trigonal Ga2InHg3Te3I3 (P31m, no. 157) was studied in r2SCAN+D3(BJ), where its bulk elastic modulus equals 21 GPa.
tetragonal Co2CaB2N (100) (I4/mmm, no. 139) (3.4 Å film) was studied in hybrid DFT (HSE06), where its calculated band-gap energy equals 0.00 eV.
Within hybrid DFT (HSE06), triclinic GaAg2PdF6 (110) (P-1, no. 2) (9.7 Å film) is found to have a calculated band-gap energy of 0.00 eV.
Within HSEsol, trigonal Fe3CrSb4 (10-10) (P-3m1, no. 164) (3.4 Å film) (remark: doubtful: it includes the strain energy of another functional's geometry) is found to have a surface energy γ of 0.62 J/m^2.